{"formula": "gallium zinc oxide (amorphous, 5 Ga per 1 Zn)", "case": "O atom (bonded to 3 Ga; 3.68 Å from the defect) at an O vacancy with two H 2.7 and 4.2 Å away (charge +2; as one H on metal and a hydroxyl; the missing O was bonded to 3 Ga; the metals nearest to the vacant site are Ga at 2.0 Å, Ga at 2.1 Å, Ga at 2.4 Å, Ga at 2.8 Å and Ga at 3.4 Å)", "xc": "HSE06 on r2SCAN geometries", "remark": "such values missed their lab check; a learned potential made the glass", "¹⁷O NMR quadrupolar coupling parameter C_Q [MHz]": 4.95}
{"formula": "amorphous In-Ga-Zn-O (In:Ga:Zn = 1:1:4)", "case": "O atom (bonded to 1 In, 2 Ga and 1 Zn at 1.89 to 2.31 Å), undefected host, quenched structure no. 5", "xc": "r2SCAN with semicore states", "remark": "such values missed their lab check; a learned potential made the glass; the sign means little, as η is near 1", "¹⁷O NMR quadrupolar coupling parameter C_Q [MHz]": 1.57}
{"formula": "indium gallium oxide (amorphous, 1 In per 2 Ga)", "case": "O atom (bonded to 1 In and 2 Ga at 1.82 to 2.12 Å) (the higher in coupling of 2 such), undefected host, quenched structure no. 6", "xc": "LAK on r2SCAN geometries", "remark": "such values missed their lab check; a learned potential made the glass", "¹⁷O NMR quadrupolar coupling parameter C_Q [MHz]": 4.82}
{"formula": "gallium zinc oxide (amorphous, 1 Ga per 5 Zn)", "case": "O atom (bonded to 1 Ga and 2 Zn; to 1 Ga and 3 Zn without the defect; 3.49 Å from the defect) at interstitial H (charge -1; as a hydroxyl; nearest metals Ga at 2.4 Å, Zn at 2.6 Å, Zn at 2.7 Å, Zn at 2.8 Å and Zn at 2.8 Å)", "xc": "DFT (r2SCAN)", "remark": "such values missed their lab check; a learned potential made the glass; metals trap two of the electrons, and in HSE06 such forms are almost never as stable as charge +1; includes a lasting rearrangement of the glass", "¹⁷O NMR quadrupolar coupling parameter C_Q [MHz]": 4.68, "EFG asymmetry parameter η": 0.78}
{"formula": "amorphous In-Ga-Zn-O (In:Ga:Zn = 2:1:3)", "case": "O atom (bonded to 3 In; 3.64 Å from the defect) at interstitial H (charge -1; as a hydroxyl; nearest metals Ga at 2.3 Å, In at 2.7 Å, Zn at 2.7 Å, In at 2.9 Å and In at 3.0 Å)", "xc": "LAK on r2SCAN geometries", "remark": "such values missed their lab check; a learned potential made the glass; the structure isn't a minimum in HSE06; it may ionize in a larger cell; metals trap two of the electrons, and in HSE06 such forms are almost never as stable as charge +1; the sign means little, as η is near 1", "¹⁷O NMR quadrupolar coupling parameter C_Q [MHz]": -4.07}
{"formula": "amorphous In-Ga-Zn-O (In:Ga:Zn = 1:3:6)", "case": "O atom (bonded to 1 In, 1 Ga and 1 Zn; 2.10 Å from the defect) at interstitial H (charge -1; as a hydroxyl; nearest metals Zn at 2.6 Å, Zn at 2.7 Å, Zn at 2.9 Å, Ga at 3.0 Å and In at 3.2 Å)", "xc": "DFT (r2SCAN)", "remark": "such values missed their lab check; a learned potential made the glass; it may ionize in a larger cell; metals trap two of the electrons, and in HSE06 such forms are almost never as stable as charge +1", "¹⁷O NMR quadrupolar coupling parameter C_Q [MHz]": 2.80, "EFG asymmetry parameter η": 0.62}
{"formula": "amorphous In-Ga-Zn-O (In:Ga:Zn = 2:3:1)", "case": "O atom (bonded to 1 In, 1 Ga and 1 Zn; 3.67 Å from the defect) at an O vacancy (charge +2; the missing O was bonded to 1 In and 2 Ga; nearest metals In at 1.9 Å, Ga at 2.5 Å, Ga at 2.6 Å, Ga at 3.0 Å and Ga at 3.3 Å)", "xc": "HSE06 on r2SCAN geometries", "remark": "such values missed their lab check; a learned potential made the glass", "¹⁷O NMR quadrupolar coupling parameter C_Q [MHz]": 5.17}
{"formula": "amorphous In-Ga-Zn-O (In:Ga:Zn = 5:1:6)", "case": "O atom (bonded to 2 In and 1 Zn; to 2 In and 2 Zn without the defect; 2.23 Å from the defect) at an O vacancy holding two H (charge +2; as one H on metal and a hydroxyl; the missing O was bonded to 1 In and 2 Zn; nearest metals Zn at 1.9 Å, Zn at 2.0 Å, In at 2.2 Å, Zn at 2.7 Å and Zn at 3.1 Å)", "xc": "DFT (r2SCAN)", "remark": "such values missed their lab check; a learned potential made the glass; the sign means little, as η is near 1", "¹⁷O NMR quadrupolar coupling parameter C_Q [MHz]": -4.18, "EFG asymmetry parameter η": 1}
{"formula": "amorphous In-Ga-Zn-O (In:Ga:Zn = 5:1:3)", "case": "O atom (bonded to 2 In and 1 Ga; 2.99 Å from the defect) at an O vacancy holding one H (charge -1; as H on metal; the missing O was bonded to 4 In; nearest metals In at 1.8 Å, In at 1.9 Å, In at 2.1 Å, In at 2.8 Å and Ga at 3.7 Å)", "xc": "HSE06 on r2SCAN geometries", "remark": "such values missed their lab check; a learned potential made the glass; it may ionize in a larger cell; metals trap two of the electrons, and in HSE06 such forms are almost never as stable as charge +1", "¹⁷O NMR quadrupolar coupling parameter C_Q [MHz]": 4.89}
{"formula": "amorphous In-Ga oxide (In:Ga = 2:1)", "case": "O atom (bonded to 3 In; 3.88 Å from the defect) at interstitial H (charge +1; as a hydroxyl; nearest metals In at 2.5 Å, In at 2.5 Å, In at 2.6 Å, In at 2.9 Å and Ga at 3.0 Å)", "xc": "LAK on r2SCAN geometries", "remark": "such values missed their lab check; a learned potential made the glass", "¹⁷O NMR quadrupolar coupling parameter C_Q [MHz]": 4.13}
{"formula": "gallium zinc oxide (amorphous, 2 Ga per 1 Zn)", "case": "O atom (bonded to 3 Ga; to 2 Ga and 1 Zn without the defect; 3.57 Å from the defect) at an O vacancy holding one H (charge +1; as H on metal; the missing O was bonded to 2 Ga and 1 Zn; nearest metals Ga at 1.7 Å, Zn at 3.0 Å, Ga at 3.0 Å, Ga at 3.2 Å and Ga at 3.5 Å)", "xc": "LAK on r2SCAN geometries", "remark": "such values missed their lab check; a learned potential made the glass; includes a lasting rearrangement of the glass", "¹⁷O NMR quadrupolar coupling parameter C_Q [MHz]": 4.93}
{"formula": "amorphous In-Ga-Zn-O (In:Ga:Zn = 1:1:2)", "case": "O atom (bonded to 2 Ga and 1 Zn; 3.29 Å from the defect) at an O vacancy (charge +2; the missing O was bonded to 1 In, 1 Ga and 1 Zn; nearest metals In at 2.2 Å, Ga at 2.3 Å, Zn at 2.4 Å, Zn at 3.2 Å and Zn at 3.3 Å)", "xc": "LAK on r2SCAN geometries", "remark": "such values missed their lab check; a learned potential made the glass", "¹⁷O NMR quadrupolar coupling parameter C_Q [MHz]": 2.85}